Calculated properties

Formula	Space group	System	Theory	Remark	Result
Mo8 W1	I4/mmm, No. 139	-	vdW-DF-C09	-	electronic DOS in a window of about ±0.4 eV centered on the Fermi energy 0.642 states/eV per atom
Cu6SnO8	Fm-3m	neutral O vacancy, 30-atom cell	DFT-r2SCAN	-	electronic DOS in a window of about ±0.4 eV centered on the Fermi energy 0.435 states/eV per atom
CaCo2Si2	-	(100) film, about 10 Å thick	DFT-HSE06	-	electronic DOS in a window of about ±0.2 eV centered on the Fermi energy 0.332 states/eV per atom
Cu1 Rh4 Sb3 Sr2	P-4m2, No. 115	neutral H at an interstitial site (H_i), relative to the pure elements, supercell of 30 atoms	r2SCAN+SOC	doubtful: it includes the strain energy of another functional's geometry	formation energy -0.19 eV
La3ZnIn2	P-3m1	(10-10) surface, 9.4 Å film	N12	-	electronic DOS in a window of about ±0.2 eV centered on the Fermi energy 1.001 states/eV per atom
Mg4 Sn3 Zn1	P4/mmm, No. 123	-	HISS	-	theoretical E_g 0.00 eV
LaZn2As2	-	(10-11) film, about 10 Å thick (on the ordered crystal's own axes), with Ga for the outermost Zn	DFT-HSE06	-	theoretical E_g 0.00 eV
Se1 Te2	R3m, No. 160	2D sheet, 1-layer-thick film	vdW-DF-C09	doubtful	electron affinity 5.07 eV
benitoite-type BaSi4O9	-	Ni-on-Si substitution (NiSi) (6-fold site), 1 out of 8	PBE0	doubtful	theoretical widest band gap in the vicinity of the Fermi level 3.895 eV
VRh3	Pm-3m	Sn substituting for Rh, 1 in 24	DFT-HSE06	doubtful: the average over energy may be far from the value at the Fermi level itself, and can even change the other way	electronic DOS in a window of about ±0.4 eV centered on the Fermi energy 0.433 states/eV per atom
(010)-oriented Ge1 Mg2 O6 Si1 surface	P21/c, No. 14	slab thickness = 10.1 Å	rigid-ion Morse (force field)	-	specific surface energy 1.80 J/m²
Nb2Ru3In	P4/mmm	-	DFT-HSE06	doubtful: it includes the strain energy of another functional's geometry	E_form -0.41 eV/atom
Zr2FePd	P4/mmm	(110) surface, 6.8 Å film	DFT-PBEsol	-	specific surface energy 1.70 J/m²
Au1 In1 Te2	Pccm, No. 49	-	r2SCAN+rVV10	-	atomic volume 32.3 Å³ per atom
MgZn2S3	I-4m2	neutral S vacancy (next to 4 Zn), 30-atom cell, from the pure elements	DFT (LDA)	doubtful: it includes the strain energy of another functional's geometry	formation energy 4.33 eV
Tl2CdGeS4	I-42m	(001) surface, 6.5 Å film	DFT-HSE06	-	electron affinity 5.36 eV